Computed values

formula & space group & system & theory & result \\
\hline
ReVW$_{2}$S$_{8}$ & Pmm2, no. 25 & - & r²SCAN+D3(BJ) & lattice parameter a 3.140 angstrom; lattice parameter b 12.33 angstrom; c-axis lattice parameter 5.448 angstrom \\
TaAs2 & C2/m & Bi substituting for As (8-fold site), 1 in 32 & r²SCAN & lattice parameter a 9.418 angstrom; lattice parameter b 3.437 angstrom; c-axis lattice parameter 7.820 angstrom; avg. dopant–NN distance (8 neighbors) 2.949 angstrom; change in cell volume per atom 1.112 % \\